Calculations on interstitial H near the SiO2/4H-SiC interfaces on both polar faces (model 3) (interface 2, 4H-SiC(000-1) (C face) against a-SiO2, site 2.0 Å into the SiO2, nearest neighbours 1 C for charge +1 and 1 C for charge -1) with r²SCAN (remark: one site in one model; a metastable level in HSE06; includes a wider rearrangement of the stack; its rebonding leaves an atom further out short of a bond; the H stays a proton, with its electrons on the stack's own atoms; its depth differs with its charge; the same calculation in HSE06 missed its lab check) yield an ε(+1/0) − E_VBM, 4H-SiC of 1.00 eV and an ε(0/-1) − E_VBM, 4H-SiC of 0.04 eV.